Calculated properties

HSE06 with spin-orbit coupling predicts that trigonal BaPbBiAsF4 (#156) has a fraction of the CBM spin texture along a single axis (HSE06) of 50 %, a CBM spin splitting (HSE06) of 141 meV, a HSE06+SOC band gap of 0.92 eV, a fraction of the valence-band-edge spin texture along a single axis (HSE06) of 50 %, a HSE06 spin-splitting energy ΔE at the VBM of 26 meV and a HSE06 linear spin-splitting constant α_VBM of 0.52 eV Å. HSE06 with spin-orbit coupling predicts that monoclinic BiCd(OH)Te2·5H2O (#8) has a fraction of the CBM spin texture along a single axis (HSE06) of 60 %, a CBM spin splitting (HSE06) of 21 meV, a HSE06+SOC band gap of 0.62 eV, a HSE06 spin-splitting energy ΔE at the VBM of 190 meV, a HSE06 k-linear spin-splitting coefficient at the CBM of 0.79 eV Å and an overall uniaxial spin fraction at the conduction band minimum in HSE06 of 60 %.